DFT (r2SCAN) gives the (1 0 0) surface plane of Cs2CoF5 (P4/mmm) (remark: may be polar) a surface energy of 0.6 J/m2. DFT (r2SCAN) predicts that the (001) surface of Mn3Co4Al (I4/mmm) has a surface energy of 2.2 J/m2. DFT (r2SCAN) gives the (3 1 0) surface plane of epsilon-Ti2N (P4_2/mnm) a surface energy of 2.6 J/m2. r2SCAN+rVV10 gives the (1 0 3) surface plane of AgCuZnGeTe4 (I-4) a surface energy of 0.5 J/m2.